First-principles data

Compound, Space group, System, Functional, Remark, Result, expt.
In2O3, Pbcn, -, DFT (LDA), -, computed bandgap energy 0.92 eV, In2O3 (Ia-3): optical gap 3.75 eV (undoped)
niobium oxide phosphate, P4/nmm, "neutral vacant O site (next to 1 Nb), calculated in a cell of 28 atoms", DFT (PBEsol), -, maximum host-atom displacement 0.331 Å, -
niobium diselenide, P63/mmc, "two-dimensional structure, 1 monolayer", DFT (LDA), -, "near-Fermi-level density of states (DOS, window half-width ≈ 0.2 eV) 0.892 states/eV per atom", -
ordered Mg0.75Zn0.25O(100) surface, I4/mmm, film 8.5 angstroms in thickness, DFT (PBE), -, average nearest-neighbor distance ⟨d_NN⟩ 2.114 Å; vertical distance between the film's topmost and bottommost nuclei 6.547 Å; smallest interatomic separation 2.093 Å, -
FeCoNi, I4mm, "(100) surface, 3.7 Å film", DFT (r2SCAN), -, work function 4.12 eV, -
Al2NP, P3m1, -, PET-OMat-S (machine-learned potential), -, V/N 15.3 Å^3/atom, -
Zr4Al2CN, P-3m1, "neutral C-on-N antisite defect, 32-atom supercell, referenced to the pure elements", DFT (PBE), doubtful: it includes the strain energy of another functional's geometry, defect formation energy 1.49 eV, -
TaC, F-43m, -, DFT (LDA), -, "near-Fermi-level density of states (DOS, window half-width ≈ 0.2 eV) 0.367 states/eV per atom; mean Fermi velocity ⟨v_F⟩ 6.863 10⁵ m/s", -